a mean-field microkinetic model on r2SCAN+rVV10//rev-vdW-DF2 (worse than guessing on published processes) predicts that thermal ALD of TiSi2 on Si/Ti-terminated C54-TiSi2(131) (axes a < b < c) from TiCpCl3, then SiH4, then H2 (doses: 10 Pa for 2 s then 100 Pa for 10 s then 100 Pa for 10 s, with 5 s purges) (remark: this model missed its lab check; the model has no sink for the precursor's carbon, so any that stays limits growth; some by-products' volatility is assumed; saturation is unsure, as dense layers rebuild the surface; self-limited growth, with solid SiC favoured) has a net growth per cycle of silicon at a deposition temperature of 400 °C of 0.70 atoms/nm² and a net growth per cycle of titanium at a deposition temperature of 400 °C of 0.35 atoms/nm².

r2SCAN+rVV10 predicts that the etch step (*Si)(*SiH)Si(OH)2 + H2O(g) → (*Si)Si(OH)3 + *SiH2 (H2O breaking the Si-Si chain bond; once the site has reacted with 1 H2O) on Si(110) with a single hydrogen atom chemisorbed on each first-layer silicon atom (simulation cell of 1.25 nm²) has a length of the newly formed Si–O bond in the product of 1.64 Å and a length of the newly formed Si–H bond in the product of 1.48 Å.

ωB97X-D3(BJ) predicts that the post-reactive complex in the gas-phase abstraction reaction of MoBr$_{4}$ with SiCl$_{3}$ to give MoBr$_{3}$ and SiBrCl$_{3}$ (spin quartet) has an entropy relative to the separated reactants at 298 K and 1 bar of -164.9 J/(mol K), a Mo–Cl bond length (additional bond between the reactants) of 2.71 Å, a Mo–Cl Mayer BO (additional inter-reactant bond) of 0.29, an overall charge on the first reactant's atoms by Hirshfeld (stockholder) partitioning of -0.28 e and a fragment spin population of reactant 1 of 2.93.

rev-vdW-DF2 on r2SCAN+rVV10 geometries gives the reaction Si-C + HBr → Si-Br + H-C of one molecule with one Si-C bond in H-free amorphous silicon oxycarbide with 9 at.% C (Si$_{42}$C$_{10}$O$_{64}$ model) (scission of one typical 1.89 Å bond, first shell of attacked Si: 2 O + 2 C, of departing C: 4 Si, Si–C–Si angles involving this bond 82°, 112° and 120°) (remark: barely checked against measurements; the glass is a bond-switching model; probably about 0.2 eV too low, to judge by coupled cluster on molecules) a transition state energy E$_{TS}$ (referenced to the free gas and pristine glass) of 2.94 eV and a barrier height from the molecule's lowest-energy configuration adjacent to the bond of 3.37 eV.

r2SCAN gives an O atom (bonded to 2 Ga and 1 Zn; 3.51 Å from the defect) at an O vacancy (charge 0; the missing O was bonded to 1 Ga and 3 Zn; nearest metals Zn at 1.5 Å, Ga at 1.7 Å, Zn at 2.2 Å, Zn at 2.2 Å and Zn at 3.3 Å) in amorphous Ga-Zn oxide (Ga:Zn = 1:2) (remark: not checked against measurements; a learned potential made the glass; with the core hole its sign may differ) an initial-state contribution to the O 1s binding energy shift from the average over O atoms in the defect-free film of 0.00 eV and an initial-state oxygen 1s core-electron binding energy minus that of the same atom without the defect of -0.25 eV.

r2SCAN on HSE06 geometries predicts that Pt on In's site in zinc-blende InP (F-43m) (charge +1, spin 1, about Cs symmetry, nucleus: In with 4 P at 2.55 to 2.60 Å, 4.13 Å from the atom with the most spin, mean of 2 alike) (remark: the ground state is unsure; rough, as it's sensitive to the k-mesh; the isotropic part lacks core polarization; in a test radical the isotropic part was over 25% off the all-electron value) has a ¹¹⁵In isotropic hyperfine constant of 56.9 MHz and a ¹¹⁵In dipolar hyperfine coupling T (A∥ = A$_{iso}$ + 2T) of 5.90 MHz.

r2SCAN gives an O atom (bonded to 1 In and 2 Ga; 3.49 Å from the defect) at two interstitial H from a split H2 (charge 0; as one H on metal and a hydroxyl; the metals nearest to either H are Zn at 1.6 Å, Zn at 2.5 Å, In at 2.6 Å, In at 2.6 Å and In at 2.8 Å) in amorphous In-Ga-Zn oxide (In:Ga:Zn = 1:1:2) (remark: not checked against measurements; a learned potential made the glass; with the core hole its sign may differ) an initial-state contribution to the O 1s binding energy shift from the average over O atoms in the defect-free film of 0.65 eV and an initial-state oxygen 1s core-electron binding energy minus that of the same atom without the defect of 0.25 eV.

PW6B95-D3(BJ)//ωB97X-D3(BJ) predicts that the gas-phase protolysis InF3 + CH3SH → In(CH3S)F2 + HF (remark: the same calculation in ωB97M-V missed its lab check on activation energies; the saddle lies below the separated products) has an activation enthalpy at 298 K relative to the separated reactants on the singlet surface of -66.7 kJ/mol.

RPBE predicts that In4/Ag(111) (most stable configuration found, no reaction with the surface) (remark: the same calculation in r2SCAN+rVV10 missed its lab check; a larger cell may hold a lower, longer shape) has an E$_{b}$ = [n E$_{adatom}$/slab − E$_{cluster}$/slab − (n − 1) E$_{slab}$]/n of 0.18 eV, an adatom detachment energy (one atom, final state an isolated adatom) of 0.31 eV, a binding energy per atom relative to free atoms (positive = bound) of 1.89 eV and a fragmentation energy into adsorbed clusters of 2 and 2 atoms of 0.47 eV.

HISS predicts that an O vacancy with added H near the interface of amorphous Al$_{2}$O$_{3}$ on β-Ga$_{2}$O$_{3}$(-201) (at a depth of 6.0 Å inside the β-Ga$_{2}$O$_{3}$, measured from interface 1) (remark: one site in one model; a metastable level in HSE06; the passivant doesn't stay bonded at the defect; its depth differs with its charge; the same calculation in HSE06 missed its lab check) has an ε(+3/+2) − E$_{VBM}$(β-Ga$_{2}$O$_{3}$) of 4.33 eV.

DD-PBE0 on HSE06 geometries gives a substitutional K impurity at the Ga site (KGa) in wurtzite GaN (P6$_{3}$mc) (charge -1, spin 1/2, about Cs symmetry, nucleus: Ga with 4 N at 1.93 to 1.94 Å, 1.94 Å from the atom with the most spin, mean of 2 alike) (remark: the isotropic part lacks core polarization) a gallium-69 contact hyperfine constant of -83.9 MHz and a b(⁶⁹Ga) (axial hf term, A∥ = a + 2b) of -1.28 MHz.

B3LYP-D4/C-PCM with no outer waters predicts that aqueous-phase [Sb(C$_{2}$H$_{4}$NO$_{2}$)$_{2}$(OH)(H$_{2}$O)] (distorted pentagonal pyramidal, singlet, ligand bound by 2 amine N and 2 carboxyl O; ligand, in any protonation state: glycinate) has a d$_{min}$(Sb–O_carboxyl) of 2.358 Å, a max r(Sb–O) for bound carboxyl O of 2.418 Å, a shortest interatomic distance from Sb to the ligand's amine N of 2.365 Å, a longest Sb–N(amine) bond length of 2.402 Å, a Sb–O$_{OH}$ distance of 2.012 Å and a Sb–O(water) bond distance of 2.708 Å.

LAK on r2SCAN geometries predicts that a Ga atom (bonded to 5 O; 3.47 Å from the defect) at an O vacancy with one H 2.0 Å away (charge -1; as H on metal; the missing O was bonded to 3 Ga; the metals nearest to the vacant site are Ga at 1.2 Å, Ga at 1.5 Å, Ga at 2.9 Å, Ga at 3.3 Å and Ga at 3.5 Å) in amorphous gallium-zinc oxide (5:1 Ga:Zn) (remark: such values missed their lab check; a learned potential made the glass; metals trap two of the electrons; includes a lasting rearrangement of the glass) has a quadrupole interaction constant C_Q of the ⁷¹Ga nucleus of 11.9 MHz.

optB88-vdW on rev-vdW-DF2 geometries predicts that an ordered monolayer of the amine C8H19N (R-NH2 → RNH2*, R = octyl) on clean (001) surface of monoclinic ZrO$_{2}$ (coverage 3.73 molecules nm⁻², 1 per surface cell) (remark: this kind of calculation missed its lab check; such changes were mostly too negative; the surface may rebuild to a lower form) has a vacuum level shift ΔE$_{vac}$ on coating, excluding band bending of -2.33 eV.

r2SCAN gives an added fluorine atom in amorphous TaC (in one cell, at the highest saddle of the easiest endless path, with nearby atoms Ta 2.13, Ta 2.16, C 2.27, Ta 2.27, C 2.32, Ta 2.34, Ta 2.67 Å away, without zero-point energy) (remark: not checked against measurements; for H in metallic glasses such barriers are mostly above the measured ones; a learned potential made the glass) an E$_{a}$,perm (per atom, vs. F$_{2}$ gas) of -0.95 eV.

r2SCAN gives interstitial H near the interface of Si2N2O on Si(001) (5.6 Å into the Si from interface 1, bonded to 2 Si at charge +1, bonded to 1 Si at charge -1, Fermi level at the VBM of Si, against H2 molecules) (remark: one site in one model; not checked against measurements) a formation energy of the defect with charge q = +1 of 1.01 eV and a formation energy of the defect with charge q = 0 of 1.64 eV.